r²SCAN+rVV10 predicts that F8 O16 Pb1 S4 Sn3 (#1) has a shear elastic modulus of 33 GPa and a Young's modulus of elasticity of 81 GPa. r²SCAN gives Al3 Co7 (#12) a largest atom-resolved magnetic moment of 2.19 μ_B, a magnetisation μ0M of 1.08 T, a Fermi-level spin polarization magnitude of 37 % and a FM stabilisation energy against the most favourable competing order of 45 meV per magnetic atom.